DFT results

cubic GaAs, Co substitutional on Ga, charge -1, spin 3/2, about Td symmetry, nucleus: As with 4 Ga at 2.45 to 2.46 Å, 10.12 Å from the atom with the most spin, mean of 12 alike / DD-PBE0 on HSE06 geometries / arsenic-75 quadrupolar coupling constant C_Q -1.52 MHz / net unpaired spin inside the atomic Voronoi polyhedron 0.003 electrons